First-principles data

* NbPt3Zn2 (P4/mmm, tetragonal): DFT (r2SCAN) principal component of the electric field gradient at the zinc site -1.14 ×10²¹ V/m², asymmetry parameter of the electric field gradient at Zn 0.00, magnitude of the Zn quadrupole coupling constant 3.35 MHz, highest ν_NQR(Zn) 1.00 MHz
* MnTi2Te6 (P-3m1): r2SCAN+rVV10 principal component of the electric field gradient at the manganese site -0.38 ×10²¹ V/m², asymmetry parameter of the electric field gradient at Mn 0.00, magnitude of the Mn quadrupole coupling constant 3.00 MHz, highest ν_NQR(Mn) 0.901 MHz, principal component of the electric field gradient at the titanium site -2.63 ×10²¹ V/m², asymmetry parameter of the electric field gradient at Ti 0.00